{"compound": "tetragonal Nb2S", "space_group": "P4/nmm", "method": "DFT-LDA", "remark": "doubtful: it includes the strain energy of another functional's geometry", "formation enthalpy [eV per atom]": -0.84}
{"compound": "rhombohedral IrAgCo6Ta2Nb2", "space_group": "R3m", "system": "1/1 superlattice", "method": "BEEF-vdW", "remark": "doubtful: it includes the strain energy of another functional's geometry", "formation enthalpy [eV per atom]": -0.01}
{"compound": "trigonal VHfSe2S2", "space_group": "P-3m1", "system": "2/2 superlattice", "method": "rMS-RPBEl", "remark": "doubtful: it includes the strain energy of another functional's geometry", "formation enthalpy [eV per atom]": -0.93}
{"compound": "orthorhombic AuNi2La2", "space_group": "Cmmm", "method": "PET-OMat-S (machine-learned potential)", "formation enthalpy [eV per atom]": -0.55}
{"compound": "hexagonal Cd2Pd3Ni3", "space_group": "P-6m2", "system": "1/1 superlattice", "method": "HSE06 hybrid DFT", "formation enthalpy [eV per atom]": -0.28}
{"compound": "orthorhombic PbGe3C", "space_group": "Imm2", "method": "DFT (PBEsol)", "formation enthalpy [eV per atom]": 0.41}
{"compound": "tetragonal Cd6YLa", "space_group": "P4/mmm", "system": "1/1 superlattice", "method": "HSE06 hybrid DFT", "formation enthalpy [eV per atom]": -0.34}
{"compound": "monoclinic Ir5Pd5Ta2", "space_group": "P2/m", "system": "1/1 superlattice", "method": "r2SCAN meta-GGA", "formation enthalpy [eV per atom]": -0.27}
{"compound": "orthorhombic NbTi", "space_group": "Pmmn", "method": "r2SCAN meta-GGA", "formation enthalpy [eV per atom]": 0.05}
{"compound": "Ti3Ag3Pt2", "space_group": "R-3m", "system": "2 + 2 superlattice", "method": "PET-MAD-S 1.6 (machine-learned potential)", "formation enthalpy [eV per atom]": -0.33}
{"compound": "tetragonal MnNdGe", "space_group": "P4/nmm", "method": "PET-OMat-S (machine-learned potential)", "remark": "not the ground state", "formation enthalpy [eV per atom]": -0.49}
{"compound": "cubic Al2Ir", "space_group": "Fm-3m", "method": "r2SCAN meta-GGA", "formation enthalpy [eV per atom]": -0.80}